Computed values

Task: estimate the PBEsol result for LiYbAg₂Sb₂ (space group No. 164).
Answer: formation energy -0.5 eV per atom

Q: What does MACE-MPA-0 (machine-learned potential) give for WV₂Re₂Al (space group No. 6) (2/2 SL)?
A: The formation energy is 0.0 eV per atom.

Task: estimate the RPA@r2SCAN result for AgGaS₂ (AGS) (space group No. 156).
Answer: formation energy -0.6 eV per atom
Experiment gives AgGaS2 (I-42d) a formation enthalpy of -302.8 kJ/mol (298 K, EMF).

Q: What does PET-OMat-S (machine-learned potential) give for Zr2CdC (space group Cmcm)?
A: The formation energy is -0.6 eV per atom.

Q: What does HSE06 give for HfTiInGa (space group P4mm)?
A: The formation energy is -0.4 eV per atom.

Task: estimate the PET-MAD-S 1.6 (machine-learned potential) result for Hf4InGaC2 (space group R-3m) (1 + 1 superlattice).
Answer: formation energy -0.8 eV per atom

Q: What does PBEsol give for ordered ScZr₁.₅Ti₁.₅P₂ (space group No. 25) (1/1 SL)?
A: The formation energy is -1.1 eV per atom.

Task: estimate the r2SCAN result for NbPt₃ (space group No. 139).
Answer: formation energy -0.7 eV per atom

Q: What does MACE-MPA-0 (machine-learned potential) give for TaTiMn₄B₂ (space group No. 12) (2/2 SL)?
A: The formation energy is -0.5 eV per atom.

Q: What does TM give for Nb₂Pd (space group No. 140) (remark: doubtful: it includes the strain energy of another functional's geometry)?
A: The formation energy is -0.1 eV per atom.

Task: estimate the r2SCAN result for MoSe₂F (space group No. 166) (remark: doubtful: the cell's symmetry or starting geometry may have kept it from a lower structure).
Answer: formation energy -0.6 eV per atom

Task: estimate the SevenNet-0 (machine-learned potential) result for MnCoN2 (space group P-4m2) (4 + 4 superlattice).
Answer: formation energy -0.1 eV per atom